DFT results

| Formula | Symmetry | lab value | Method | E_form [eV per atom] |
|---|---|---|---|---|
| barium iridium germanide (BaIrGe₃) | I4mm | - | r²SCAN | -0.6 |
| thallium copper zirconium chloride (TlCu₂ZrCl₈) | P-1 | - | r²SCAN+rVV10 | -1.4 |
| Sc₄BiSbTe₂ | P2/m | - | r²SCAN+rVV10 | -1.2 |
| PrCuIn | P-62m | - | r²SCAN | -0.5 |
| Y6Pt5Ag | Immm | - | r²SCAN | -1.1 |
| MgNi₆Al₃ intermetallic | P2₁/m | - | r²SCAN | -0.4 |
| lithium cerium yttrium fluoride (Li₂CeYF₈) | I-4 | - | r²SCAN+U | -4.0 |
| magnesium cobalt manganese oxide (MgCoMn₃O₈) | C2/m | - | r²SCAN+U | -1.9 |
| rubidium copper mercury fluoride (Rb₄CuHg₃F₁₂) | I4/mmm | - | r²SCAN+U | -2.2 |
| Ce₂CuSbS₅ | Ima2 | - | r²SCAN | -1.5 |
| sodium mercury gold selenide (NaHgAuSe₂) | Pccm | - | r²SCAN+rVV10 | -0.5 |
| Ni₃Sn intermetallic | P6₃/mmc | formation enthalpy -97.3 kJ/mol (298 K) | r²SCAN | -0.1 |
| La₂InBi₄ intermetallic | P-4m2 | - | r²SCAN+rVV10 | -0.8 |
| lithium manganese oxide (Li₇Mn₅O₁₂) | P-1 | - | r²SCAN+U | -2.2 |
| K2HBO2 | Cmc21 | - | r²SCAN | -1.7 |
| lanthanum ruthenium palladium arsenide (La₂RuPd₃As₄) | P-4m2 | - | r²SCAN | -0.9 |